{"formula": "ordered Ta0.5Nb0.5N", "sg": "No. 187", "case": "substitutional vanadium on the Ta site, 1-in-9 replacement", "xc": "r2SCAN meta-GGA", "substitution energy [eV]": 0.09}
{"formula": "YScInN3", "sg": "I4mm", "case": "Si substituting for N (next to 4 In, 1 Sc and 1 Y), 1 in 15", "xc": "r2SCAN+D3(BJ)", "substitution energy [eV]": 4.57}
{"formula": "ZrTiInN", "sg": "No. 187", "case": "substitutional Cd on the In site (Cd(In)) (next to 6 In and 6 Ti), 1-in-8 replacement", "xc": "PET-OMAD-S (machine-learned potential)", "substitution energy [eV]": 0.46}
{"formula": "SnSi4C5", "sg": "P3m1", "case": "N substituting for C (site 3 of 5), 1 in 20", "xc": "PET-MAD-S 1.6+D3(BJ) (machine-learned potential)", "substitution energy [eV]": -1.17}
{"formula": "TaWMo3P5", "sg": "P3m1", "case": "B substituting for P (site 4 of 5), 1 in 20", "xc": "LAK", "remark": "doubtful: it includes the strain energy of another functional's geometry", "substitution energy [eV]": 1.07}
{"formula": "HgTiN2", "sg": "No. 156", "case": "substitutional Si on the N site (Si(N)) (4-fold site), 1-in-18 replacement", "xc": "DFT-LDA", "remark": "doubtful: it includes the strain energy of another functional's geometry", "substitution energy [eV]": 4.50}
{"formula": "BiSb3S3Te3", "case": "Sn substituting for Sb (site 2 of 3) in a sheet, 1 in 6", "xc": "DFT-LDA", "remark": "doubtful: it includes the strain energy of another functional's geometry", "substitution energy [eV]": 0.08}
{"formula": "ordered Ge0.5Si2.5N4", "sg": "No. 166", "case": "substitutional In on the Si site (In(Si)) (4-fold site), 1-in-20 replacement", "xc": "DFT (PBE)", "remark": "doubtful", "substitution energy [eV]": 4.70}
{"formula": "WMo2SnTe8", "sg": "No. 6", "case": "substitutional P on the Te site (P(Te)) (site 8 of 8), 1-in-16 replacement", "xc": "vdW-DF-C09", "remark": "doubtful: it includes the strain energy of another functional's geometry", "substitution energy [eV]": 0.29}
{"formula": "Ti2HfCN2", "sg": "No. 139", "case": "substitutional vanadium on the Ti site, 1-in-10 replacement", "xc": "MACE-MPA-0 (machine-learned potential)", "substitution energy [eV]": 1.59}
{"formula": "alpha-CaH2", "case": "substitutional Lu on the Ca site (Lu(Ca)), 1-in-8 replacement", "xc": "WC", "remark": "doubtful: it includes the strain energy of another functional's geometry", "substitution energy [eV]": 0.64}
{"formula": "SnGe2O6", "sg": "C2", "case": "Bi substituting for Sn, 1 in 4", "xc": "PET-OMat-S (machine-learned potential)", "substitution energy [eV]": 2.17}
{"formula": "Mg2PtO4", "sg": "Imma", "case": "Ag substituting for Mg (4-fold site), 1 in 8", "xc": "SevenNet-l3i5 (machine-learned potential)", "substitution energy [eV]": 5.51}
{"formula": "TiNbRu4Al2", "sg": "R-3m", "case": "Sn substituting for Al, 1 in 8", "xc": "DFT (PBEsol)", "substitution energy [eV]": 0.72}
{"formula": "Ti5SnN6", "sg": "No. 12", "case": "substitutional Pb on the Ti site (Pb(Ti)) (site 1 of 3), 1-in-10 replacement", "xc": "DFT-LDA", "remark": "doubtful: it includes the strain energy of another functional's geometry", "substitution energy [eV]": 7.92}
{"formula": "CdHgS2", "sg": "R3m", "case": "Se substituting for S (next to 3 Cd and 1 Hg), 1 in 14", "xc": "r2SCAN meta-GGA", "substitution energy [eV]": 0.07}